- Si-site W at the coincidence heterointerface of CoSi2(111) (Si termination) with TaN(0001) (WC prototype, N termination), area per solute 0.86 nm², supercell with 7:12 surface cells, rotation angle 10.9°, in-plane strains in TaN of -2.2% and -2.2%: DFT (r2SCAN) (remark: not checked against measurements; an idealized interface, with no sites tried inside the TaN; a lower structure may exist; the clean interface may be only metastable) E_seg at the most stable segregation site, relative to a substitutional site in bulk CoSi2 (negative if bound) -0.84 eV
- silicon, (Zn_Si + Ge_Si) complex, total spin moment of 1 μB in the -1 charge state and 0 μB in the -2 charge state: DD-r2SCAN configuration coordinate displacement ΔQ for the -1/-2 transition 1.43 amu^½ Å, largest atom displacement on changing charge state, -1/-2 0.09 Å
- bare β-Ga2O3(010), band of the antisymmetric deformation of CH3 bonded to Si (mixed with the umbrella of CH3 bonded to N; 6 modes per cell) at the reacting site after the step SiMe3(NMe2) → SiMe3* + NMe2*, 1.4 nm² cell: r2SCAN+rVV10 (remark: not checked against measurements; the product may have lower forms) infrared intensity per cell for polarization perpendicular to the surface 7.8 km/mol
- adsorbate-free GaP(110), reaction Zn (adatom) + Ga (top layer) → Zn (top layer) + Ga (adatom) (an adatom's exchange into the top layer), 1.25 nm² surface cell: r2SCAN+rVV10 (remark: not checked against measurements) reaction energy ΔE -0.08 eV
- surface reaction SiH4(ads) + Br(ads) → SiH3(ads) + HBr(ads) on Si-terminated hexagonal MoSi2(10-11): r2SCAN+rVV10//rev-vdW-DF2 (remark: the same calculation in rev-vdW-DF2 missed its lab check; the surface itself rearranges) E_a relative to separately adsorbed reactants 1.93 eV
- protonolysis reaction Ta(CH3)3ClF(g) + HF(g) → Ta(CH3)3F2(g) + HCl(g): ωB97X-D3(BJ) entropy change of the reaction at 298 K and 1 bar -2.8 J/(mol K), zero-point energy correction to the reaction enthalpy -4.9 kJ/mol
- cadmium telluride, Ru_Cd, spin magnetic moments of 3 and 4 μB in charge states +1 and 0, respectively, metastable in charge state +1: DFT (r2SCAN) (remark: a lower electronic state was found; such energies were too low in their lab check) E_em for electron capture at q = +1 (vertical, if radiative) 0.78 eV, vertical optical ionization energy, hole to the valence band, initial charge state +1 0.39 eV
- second reaction intermediate of Zr-O bond breaking in the wet etching of ZrO2 by aqueous HF2⁻ (cluster model Zr(OH)F2-OZr(OH)3), 3 further explicit waters, etchant at 1 mol/L, a path on which the metal first binds the new group; at this point: with the bond whole and a new group other than water on the metal: ωB97M-V/SMD//B3LYP-D4 Wiberg bond order (WBO) of the zirconium–oxygen bond to the leaving group 0.46, IAO-derived charge of the zirconium center 1.85 e, leaving-oxygen IAO charge -0.83 e
- decomposition of surface-bound Ir(CH2CHCH2)3 to surface-bound Ir(CH2CHCH2)2(CH2CHCH) and hydrogen adatom on Ir(100): r2SCAN+rVV10//rev-vdW-DF2 (remark: this method puts whole depositions too far uphill) reaction energy at infinite separation of the adsorbed species -4.18 eV
- OH-terminated α-Al2O3(0001) with a bridging-OH coverage of 15.3 per nm², reaction Fe(CO)5 → Fe(CO)4* + CO (neutral ligand's displacement), 1.37 nm² surface cell: transition-state theory on HSE06-D3(BJ)//r2SCAN+rVV10 (remark: not checked against measurements) log10 of the surface reaction rate constant in s⁻¹, starting from the adsorbed state, at 300 °C -1.7, log10 of the surface reaction rate constant in s⁻¹, starting from the adsorbed state, at 400 °C 0.6
- amorphous mixed oxide of indium, gallium and zinc in the atomic proportions 2:1:2, In atom (with a share of the trapped electrons; neighbours O at 2.06, 2.21 and 2.33 Å; nearest metal Ga at 2.70 Å; 2.45 Å from the defect) at interstitial H (charge -1; as a hydroxyl; nearest metals Zn at 2.3 Å, Zn at 2.4 Å, In at 2.4 Å, Zn at 2.5 Å and Ga at 3.3 Å): r2SCAN ΔSCF (remark: not checked against measurements; a learned potential made the glass; it may ionize in a larger cell; metals trap two of the electrons, and in HSE06 such forms are almost never as stable as charge +1; without the cell's charged background, about 0.2 eV higher per unit of positive charge) In 3d core-level shift (CLS) from the mean In binding energy in the pristine film -0.53 eV
- Si0.5Ge0.5(100)-2×1 capped with one Cl per dimer atom, etch step H(g) → H (on its neighbour Si), with the surface's Si-Si parted (the first reaction of H• near the Si-Si back bond of (*Ge)(*GeCl)(*Si)SiCl), 1.22 nm² surface cell: HSE06-D3(BJ)//r2SCAN+rVV10 (remark: this method missed its lab check on barriers; a lower path may exist; another bond may react more easily; one random arrangement of the alloy; semilocal DFT tends to lower or remove radicals' barriers; the saddle may be that of another motion) forward activation barrier starting from the adsorbed reactant 0.06 eV, ΔE_TS (relative to the separated reactants) 0.03 eV, barrier height for the reverse reaction 0.98 eV, overall activation barrier (maximum energy increase from any state to a subsequent one) 0.06 eV